Calculations on Hg8S6TeSe (space group Pm) with DFT-PBEsol yield a transverse speed of sound in a polycrystal of 1.373 km/s and an elastic Debye temperature of 154.2 K.
With DFT-HSE06, we obtain for A15 V3Au (space group Pm-3n) (-0.8% biaxial strain in the (110) plane) (remark: without LO-TO splitting) a highest zone-center phonon of 283 cm⁻¹.